Crystal & System & Theory & Remark & ¹¹⁵In quadrupolar coupling constant C_Q [MHz] & Electric field gradient asymmetry parameter \\
\hline
low-density non-crystalline InGaZnO₄ (mass density 5.53 g/cm³) & In atom (bonded to 5 O; to 6 O without the defect; 3.33 Å from the defect) at an O vacancy holding one H (charge +1; as H on metal; the missing O was bonded to 2 In and 1 Zn; nearest metals In at 1.9 Å, In at 2.0 Å, In at 3.2 Å, Zn at 3.4 Å and In at 3.4 Å) & r2SCAN & such values missed their lab check, which had only other elements; a learned potential made the glass; includes a lasting rearrangement of the glass & -108 & 0.76 \\